Computed values

GGA-PBEsol run on Mg₄S₂TeSe [Pm, #6] finished: calculated Eg = 1.70 eV
r2SCAN meta-GGA run on TaSnSe4 [P2/m], sheet, 2 layers finished: density of states within about 0.2 eV of the Fermi energy = 0.382 states/eV per atom
GGA-PBEsol run on nickeline (NiAs) [P63/mmc], (11-20) surface, 5.5 Å film finished: calculated Eg = 0.00 eV; vs experiment: bulk NiAs (niccolite, P63/mmc): band gap 0 eV (metallic, no gap)
DFT-LDA run on TiTaSi4 [F222] finished: density of states within about 0.2 eV of the Fermi energy = 0.249 states/eV per atom